[r2SCAN] dicopper tin trisulfide (Cu2SnS3) (Fdd2), (010) surface, thickness t = 5.7 Å: EA = 4.88 eV
[HISS+SOC] strontium nitride fluoride (Sr2NF), slab model of the (001) surface, ≈13 Å thick, F → Br substitution at the outermost F sites: EA = 2.06 eV
[PBEsol] InNa4Br5 (100) (I4/m), thickness t = 9.6 Å: EA = 1.99 eV
[vdW-DF-C09] Ba4P2O (110) (Cmce), thickness t = 6.5 Å: EA = 0.52 eV
[r2SCAN+SOC] PtSn2S4Se2, neutral vacant Se site (next to 1 Pt and 2 Sn) in a sheet, cell size N_atoms = 27 (remark: doubtful): EA = 4.90 eV
[HISS] InKGe2O6 (001) (C2/c), thickness t = 10.9 Å: EA = 3.66 eV
[HSE06+D3(BJ)] germanium monophosphide (GeP) (R3m), freestanding sheet, thickness 1 layer: EA = 4.09 eV
[r2SCAN+D3(BJ)-ATM] cadmium orthosilicate (Cd2SiO4) (Fddd), (001) surface, thickness t = 8.9 Å: EA = 5.11 eV